Simulation summary

cubic GaP(110) with a tetragonal Hf2Ge(101) overlayer
functional: r²SCAN+rVV10
minimum interfacial distance: 2.43 Å
dipole-induced potential shift at the interface: -1.14 eV

P63/mcm Ti5Si3(10-10) on F-43m ZnTe(110)
functional: r²SCAN+rVV10
minimum interfacial distance: 2.56 Å
dipole-induced potential shift at the interface: -0.64 eV